non-crystalline CaMgSi2O6, reaction Ca-O + NH3 → Ca-NH2 + H-O of one molecule with one Ca-O bond, at one 2.36 Å bond picked as typical, with the attacked Ca bonded to 6 O, and the leaving O to 1 Si, 1 Mg and 1 Ca at angles of 104° and 129° to the bond, at the transition state
functional: r2SCAN+rVV10
remark: a learned potential made the glass; other bonds change too; the attacked bond doesn't fully break
Bader charge on the attacked Ca atom: 1.62 e
q_Bader(leaving O): -1.54 e
net Bader charge on the reacting molecule's N: -1.57 e
Bader charge on the transferred H atom: 0.64 e